In2AlN3 in I-4m2, (100) surface, 8.4 Å film
functional: HSE
electron affinity: 4.20 eV

Ta3W2Mo in Cmmm, No. 65, Ag dopant on a Mo site (Ag_Mo), 16.7% Ag
functional: r2SCAN+SOC
density of states within about 0.4 eV of the Fermi level: 0.668 states/eV per atom

(100) Ti7Rh surface in Immm, No. 71, 4.6 Å film
functional: GGA-PBEsol
work function: 3.65 eV

CoNi3GeSi3 in Pmm2
functional: r²SCAN
density of states within about 0.4 eV of the Fermi level: 0.215 states/eV per atom

Zn3Mo2O9 in P21/m, In substituting for Zn (site 3 of 3), 1 in 6
functional: r²SCAN
mean distance from the doped site to its 5 nearest neighbours: 2.129 Å
change in volume per atom: 2.883 %

(11-20) Pt2AuCu surface in P6_3/mmc, No. 194, 6.9 Å film
functional: GGA-PBEsol
theoretical band gap: 0.00 eV

(11-20) TiNb2Ru3 surface in P-3m1, No. 164, 6.6 Å film
functional: GGA-PBEsol
work function: 4.60 eV

(010) NaMn3O6 surface in C2/m, No. 12, 16.9 Å film
functional: r2SCAN+rVV10
largest spin moment on one atom: 3.356 μB

(10-10) Mg3Y3CuGe2 surface in P-62m, No. 189, 6.2 Å film
functional: r2SCAN+D3(BJ)
work function: 3.08 eV

Ba6Au3As2P in Immm
functional: r²SCAN
remark: doubtful
hole mass (harmonic mean over directions): 0.252 m_e

Mg3Sc3Pd2Au in P-62m, (10-10) surface, 18.7 Å film
functional: PET-OMat-S (machine-learned potential)
surface energy: 1.05 J/m²

Mg2HfZrNi4 in Cmmm, No. 65
functional: PET-OMat-S (machine-learned potential)
volume: 15.2 Å³ per atom

ZnAs2 (zinc diarsenide) in I4_122, No. 98, neutral Zn-on-As antisite defect (Zn_As), 24-atom cell
functional: HSE
theoretical widest gap near the Fermi level: 0.793 eV
theoretical gap between filled and empty levels: 0.000 eV
experiment: undoped ZnAs2 (P21/c): band gap 0.9 eV (298 K)

TiRhCoZn in F-43m, (110) surface, 4.2 Å film
functional: GGA-PBEsol
theoretical band gap: 0.00 eV

RbNaPb2SbAs in Cm, No. 8
functional: HSE
mean electron effective mass: 0.24 electron masses

Mo2VSe6 in Cm, sheet, 2 layers
functional: rVV10
work function: 5.45 eV